| Formula | Space group | System | Method | Remark | Strain normal to the (001) plane [%] |
|---|---|---|---|---|---|
| TaNb3Co8 | P-4m2 | -1% biaxial strain in the (001) plane | LDA | - | 1.000 |
| NiCu | I41/amd | under biaxial strain of +0.75% in the (001) plane | PBE | doubtful | -1.023 |
| HfGeSi2O8 | I-4m2 | -1% biaxial strain in the (001) plane | PBEsol | - | 0.753 |
| LiBGeO4 | I-4 | under biaxial strain of +2.4% in the (001) plane | PBEsol | - | -2.306 |